Computed values

Within DFT (PBE), Zr₂HfGeO₈ (space group Pmm2, no. 25) is found to have a reciprocal of the direction-averaged inverse hole effective mass of 1.421 m₀. Within DFT (PBEsol), AgLiCl2 (space group R-3m) (-1% uniaxial strain along [0001]) is found to have an average transverse strain of 0.422 %.